Calculated properties

Crystal	Space group	Theory	ΔE_mix vs. Imm2 Ga₂SSe₂ and Imm2 In₂SSe₂ [meV atom⁻¹]
GaInSSe₂	Cc	vdW-DF3-opt1	-1.963